Simulation summary

PET-OMat-S (machine-learned potential) predicts that cubic gallium nitride has an energy relative to the wurtzite structure of 3.26 meV/atom.
LDA gives zinc-blende CdS (F-43m) (remark: doubtful: it includes the strain energy of another functional's geometry) an energy relative to the wurtzite structure of 0.63 meV/atom.